First-principles data

Crystal  Symmetry  Case  Functional  Electron drift mobility at 300 K, perpendicular to the strain plane [cm²/Vs]
AlAsB2P2  I-4m2, no. 119  +1% biaxial strain in the (001) plane  PBEsol on HSE06 bands with spin–orbit coupling  30.17